first transition state in the aqueous cleavage of the Si-N bond of Si(OH)2F-NHSiH3 (a cluster model of silicon nitride) by F⁻ with NH4⁺, 3 further explicit waters, etchant at 1 mol/L, its parts already together, associative path; at this point: Si-F forms by ωB97M-V/SMD//B3LYP-D4 => Si-N Wiberg bond order (bond to the leaving group) 0.78, intrinsic atomic orbital charge on the central Si 1.93 e, intrinsic atomic orbital charge on the leaving N -1.20 e, Si-F Wiberg bond order (forming bond) 0.13